Compound  Symmetry  System  Theory  Remark  ΔE<sub>sub</sub> [eV]
Sc<sub>2</sub>SbO<sub>2</sub>  #139  bismuth at the antimony position (BiSb), 1 in 5  rev-vdW-DF2  doubtful: it includes the strain energy of another functional's geometry  0.15
YSc<sub>5</sub>AlN<sub>7</sub>  #8  carbon at the nitrogen position (CN) (site 2 of 7), 1 in 14  SCAN+rVV10  doubtful: it includes the strain energy of another functional's geometry  4.08
CrFeRh<sub>4</sub>Ga<sub>2</sub>  #123  palladium at the rhodium position (PdRh), 1 in 16  PBEsol  -  0.29
In<sub>6</sub>P<sub>2</sub>As<sub>3</sub>Sb  #1  silicon at the phosphorus position (SiP) (site 1 of 2), 1 in 4  PBEsol  -  1.26
ZrIBr2  Ama2  Te substituting for I, 1 in 8  TM  doubtful: it includes the strain energy of another functional's geometry  0.43
MnNiCu<sub>2</sub>  #139  vanadium at the manganese position, 1 in 9  MACE-MPA-0 (machine-learned potential)  -  0.35
Ta<sub>3</sub>Sn  #223  silicon at the tin position (SiSn), 1 in 8  r²SCAN  -  -0.82
Ru<sub>2</sub>GaB  #11  zinc at the gallium position (ZnGa), 1 in 8  r²SCAN  -  0.40
Nb<sub>2</sub>In  #139  vanadium at the niobium position, 1 in 18  r²SCAN  -  0.28
Hf3V2Se9Te  P3m1  Nb substituting for V (next to 6 Se), 1 in 6  PET-OMat-S (machine-learned potential)  doubtful: it includes the strain energy of another functional's geometry  -0.62
stannite Cu<sub>2</sub>CdSiTe<sub>4</sub>  #121  selenium at the tellurium position (SeTe), 1 in 16  HSE06  doubtful: it includes the strain energy of another functional's geometry  -0.32
ordered CdSe<sub>0.75</sub>Te<sub>0.25</sub>  #6  chlorine at the selenium position (ClSe) (site 3 of 3), 1 in 12  r²SCAN  -  0.51
CdB2GeO6  R-3  In substituting for B, 1 in 8  HSE06  doubtful: it includes the strain energy of another functional's geometry  5.03
CaMoSiO<sub>5</sub>  #15  bismuth at the silicon position (BiSi), 1 in 4  SCAN+rVV10  doubtful: it includes the strain energy of another functional's geometry  7.45
geikielite (MgTiO3)  R-3  Y substituting for Mg, 1 in 8  r²SCAN+rVV10  -  -0.71
RbZnP  P-6m2  Ge substituting for P, 1 in 12  PET-OMat-S (machine-learned potential)  -  1.66
ordered Cd<sub>0.625</sub>Zn<sub>0.375</sub>Se<sub>0.75</sub>Te<sub>0.25</sub>  #160  indium at the zinc position (InZn) (site 1 of 3), 1 in 9  LDA  doubtful: it includes the strain energy of another functional's geometry  0.38
Sc<sub>3</sub>Rh<sub>4</sub>Zn  #166  hafnium at the scandium position (HfSc) (14-fold site), 1 in 12  r²SCAN+D3(BJ)-ATM  -  -0.08
Au<sub>2</sub>Zn<sub>3</sub>Sn<sub>2</sub>  #194  cadmium at the gold position (CdAu) (11-fold site), 1 in 12  r²SCAN  doubtful  1.18
InGa2BAs4  R3m  Zn substituting for In, 1 in 4  PBEsol  -  -0.42
InNbO<sub>4</sub>  #13  aluminum at the indium position (AlIn), 1 in 4  HSE06  doubtful: it includes the strain energy of another functional's geometry  -2.88
B2 NiAl  Pm-3m  Re substituting for Ni, 1 in 16  PBEsol  -  1.45
tetragonal SrTiO<sub>3</sub>  -  carbon at the oxygen position (CO) (4-fold site), 1 in 24  SevenNet-l3i5 (machine-learned potential)  -  7.58
Sn5Ge2Si5  P3m1  Al substituting for Si (site 5 of 5), 1 in 15  r²SCAN  -  -0.42
orthorhombic Ta<sub>3</sub>N<sub>5</sub>  -  rhenium at the tantalum position (ReTa) (site 2 of 2), 1 in 18  HSE06  -  4.55
Ca<sub>2</sub>Al<sub>2</sub>O<sub>5</sub>  #69  indium at the aluminum position (InAl) (4-fold site), 1 in 8  SG4  -  4.27
beta-HgS  #216  arsenic at the mercury position (AsHg), 1 in 27  HSE06  doubtful: it includes the strain energy of another functional's geometry  1.62
PdNi<sub>4</sub>Cu<sub>3</sub>  #13  zinc at the copper position (ZnCu) (site 1 of 2), 1 in 12  r²SCAN+rVV10  doubtful: it includes the strain energy of another functional's geometry  -0.61
fluorite-type PtIn<sub>2</sub>  -  palladium at the indium position (PdIn), 1 in 16  PET-OMat-S (machine-learned potential)  -  0.62
cubic perovskite SrFeO<sub>3</sub>  #221  niobium at the strontium position (NbSr), 1 in 8  HSE06  doubtful: the cell isn't fully relaxed  -1.85
BiTeO3I  P21/c  Sn substituting for Bi, 1 in 4  r²SCAN+rVV10  doubtful: it includes the strain energy of another functional's geometry  0.64
CaCuO<sub>2</sub>  #123  gallium at the copper position (GaCu), 1 in 8  r²SCAN+SOC  -  -1.66